Q: What does rev-vdW-DF2 give for *(CH3)2NNH2 → *CH3N(CH2)NH2 + *H over Ru(0001)?
A: The C-H distance in the transition state (breaking bond) is 1.45 Å, the magnitude of the transition state's imaginary frequency (rigid slab) is 942 cm-1, the net Bader charge on the adsorbate in the transition state is 0.02 e and the zero-point correction to the forward barrier is -0.16 eV.